Computed values

formula & symmetry & case & method & remark & result \\
\hline
ordered Hf$_{0.5}$Zr$_{0.5}$Ni$_{2}$ & F-43m, No. 216 & - & optB86b-vdW & - & DOS within ~0.4 eV of E$_{F}$ 0.942 states/eV per atom \\
Sc$_{3}$RuGa$_{2}$Zn$_{3}$ & P-62m, No. 189 & - & r²SCAN & - & V/N 17 A^3/atom \\
HfZrTi$_{2}$S$_{4}$Se$_{4}$ & C2/m, No. 12 & - & rVV10 & - & arithmetic mean of the Voigt and Reuss shear moduli 23.46 GPa; VRH Young's modulus 58.26 GPa; maximum zone-centre phonon frequency ω$_{max}$ of the modelled cell 315.1 cm⁻¹; ν (Hill average) 0.242 \\
TiHf8 & P6/mmm & - & r2SCAN+rVV10 & - & DOS within ~0.4 eV of E$_{F}$ 0.874 states/eV per atom \\
Ba4Ag2Ga & R-3m & Pt substituting for Ag, 1 in 8 & r²SCAN & - & DOS within ~0.4 eV of E$_{F}$ 0.750 states/eV per atom \\
NaZr$_{2}$TiF$_{11}$ & C2/m, No. 12 & - & SOGGA & - & calculated widest band gap in the vicinity of the Fermi level 5.817 eV; calculated HOMO-LUMO gap 0.000 eV \\
Co$_{2}$InSn$_{2}$Pb & Cmmm, No. 65 & - & vdW-DF-cx & doubtful: it includes the strain energy of another functional's geometry & mixing energy relative to CoInSn and CoSnPb in the P4/mbm structure 1.189 meV/atom \\
CaRu$_{2}$GeAs & I4mm, No. 107 & - & SevenNet-l3i5 (machine-learned potential) & without LO-TO splitting & highest-frequency Γ mode without LO–TO splitting 264 cm⁻¹ \\
Pt$_{3}$Ag$_{2}$Cu$_{2}$ & P-1, No. 2 & - & HSEsol & - & calculated band gap E$_{g}$ 0.0 eV \\
Ti$_{4}$GaN$_{2}$ & Cmcm, No. 63 & germanium incorporated on the gallium sublattice ($\mathrm{Ge_{Ga}}$), sublattice concentration 1/6 & r²SCAN & - & DOS within ~0.4 eV of E$_{F}$ 0.451 states/eV per atom \\
UNI & P4/nmm, No. 129 & - & rVV10+SOC & - & net magnetic moment μ 0.6 μB per atom \\
(110)-oriented Ba$_{3}$Ga$_{4}$Si$_{2}$ surface & C2/m, No. 12 & 16.2 Å thick film & HSE & - & calculated band gap E$_{g}$ 0.0 eV \\